DFT results

compound & symmetry & system & method & remark & heat of solution with respect to the pure elemental solute [eV] \\
\hline
Ni₁₆Si₇Ti₆ G-phase & - & Sb at infinite dilution & r2SCAN & it replaces Ti; with a chemical potential of -1.59 eV for the replaced atom & 0.36 \\
NiPtSn₂Zn₃ & P6₃/mmc, hexagonal & Mn at infinite dilution & r2SCAN & it replaces Zn; with a chemical potential of -0.17 eV for the replaced atom & -0.19 \\
AsCuSiZr & P4/nmm, tetragonal & In at infinite dilution & r2SCAN & it replaces Si; with a chemical potential of 0.0 eV for the replaced atom & 1.05 \\
BCo₂ & I4/mcm, tetragonal & Sn at infinite dilution & r2SCAN & it replaces Co; with a chemical potential of 0.0 eV for the replaced atom & 2.60 \\
Cr₃NPd & P4̄m2, tetragonal & Au at infinite dilution & r2SCAN & it replaces Pd; with a chemical potential of -0.3 eV for the replaced atom & -0.44 \\
Pd₇Se₂ & P2₁/c, monoclinic & V at infinite dilution & r2SCAN & it replaces Se; with a chemical potential of -0.8 eV for the replaced atom & -0.63 \\
antiperovskite CSc₃Sn & - & Pd at infinite dilution & r2SCAN & it replaces Sn; with a chemical potential of -2.75 eV for the replaced atom & -2.06 \\
Pd₂Si & P6̄2m, hexagonal & P at infinite dilution & r2SCAN & it replaces Si; with a chemical potential of -1.28 eV for the replaced atom & -0.84 \\
WC-type MoP & - & Ag at infinite dilution & r2SCAN & it replaces Mo; with a chemical potential of -1.16 eV for the replaced atom & 2.25 \\
KSbO3-type Ir₃La₃O₁₁ & - & Ag at infinite dilution & r2SCAN & it replaces La; with a chemical potential of -7.81 eV for the replaced atom & 1.64 \\
ordered TiGe₁.₅Si₀.₅ & C222₁, orthorhombic & Ta at infinite dilution & r2SCAN & it replaces Ti; with a chemical potential of -1.33 eV for the replaced atom & -0.93 \\
B2 FeCo & Pm-3m & dilute Mn solute & r2SCAN & it replaces Fe; with a chemical potential of -0.43 eV for the replaced atom & -0.63 \\
Co₄Pt₅ & I4/mmm, tetragonal & Cu at infinite dilution & r2SCAN & it replaces Co; with a chemical potential of -0.1 eV for the replaced atom & -0.12 \\
1T-S₂V & P3̄m1, trigonal & Sn at infinite dilution & r²SCAN+rVV10 & it replaces V; with a chemical potential of -3.08 eV for the replaced atom & -0.36 \\
AlCCr₂ MAX phase & - & Si at infinite dilution & r2SCAN & it replaces Al; with a chemical potential of -0.51 eV for the replaced atom & -0.32 \\
rock-salt MnN & Fm3̄m, cubic & dilute La_{Mn} & r2SCAN & with a chemical potential of -0.57 eV for the replaced atom & 0.45 \\
FePTi & Pnma, orthorhombic & Au at infinite dilution & r2SCAN & it replaces P; with a chemical potential of -2.33 eV for the replaced atom & 1.18 \\
B2 AlRu & Pm3̄m, cubic & Ca at infinite dilution & r2SCAN & it replaces Al; with a chemical potential of -1.42 eV for the replaced atom & 2.33 \\
Al₃Hf₃N & Fd3̄m, cubic & Si at infinite dilution & r2SCAN & it replaces Al; with a chemical potential of -0.55 eV for the replaced atom & -0.54 \\
ZrIn3 & I4/mmm & dilute Al solute & r2SCAN & it replaces In; with a chemical potential of -0.13 eV for the replaced atom & -0.14 \\
layered perovskite Sr2RuO4 & I4/mmm & dilute Sb solute & r2SCAN & it replaces Ru; with a chemical potential of -0.86 eV for the replaced atom & -2.04 \\
C16 Al₂Cu & - & Te at infinite dilution & r2SCAN & it replaces Al; with a chemical potential of 0.0 eV for the replaced atom & 1.32 \\
ScAg2Al & Fm-3m & dilute Mg solute & r2SCAN & it replaces Al; with a chemical potential of -0.43 eV for the replaced atom & -0.09 \\
GaHfRh & P6̄2m, hexagonal & Mn at infinite dilution & r2SCAN & it replaces Rh; with a chemical potential of -1.41 eV for the replaced atom & 0.20 \\
Te₄V₃ & C2/m, monoclinic & Al at infinite dilution & r2SCAN & it replaces V; with a chemical potential of -0.92 eV for the replaced atom & -0.54 \\
L12 Ni₃Pt & Pm3̄m, cubic & Cr at infinite dilution & r2SCAN & it replaces Ni; with a chemical potential of -0.05 eV for the replaced atom & -0.15 \\
Ni₃Sn₄ & C2/m, monoclinic & Pd at infinite dilution & r2SCAN & it replaces Ni; with a chemical potential of -0.42 eV for the replaced atom & -0.95 \\
Ru₇W & P6̄m2, hexagonal & Au at infinite dilution & r2SCAN & it replaces Ru; with a chemical potential of -0.01 eV for the replaced atom & 0.91 \\
FeB-type SiTi & - & Pt at infinite dilution & r2SCAN & it replaces Si; with a chemical potential of -0.59 eV for the replaced atom & -0.20 \\
ThCr2Si2-type Ir₂Si₂Sm & - & dilute B_{Si} & r2SCAN & with a chemical potential of -1.43 eV for the replaced atom & -0.12 \\
CCr₂Ga & P6₃/mmc, hexagonal & Cu at infinite dilution & r2SCAN & it replaces Ga; with a chemical potential of -0.42 eV for the replaced atom & 0.54 \\
lautite (AsCuS) & - & Al at infinite dilution & r2SCAN & it replaces As; with a chemical potential of -0.06 eV for the replaced atom & -0.49 \\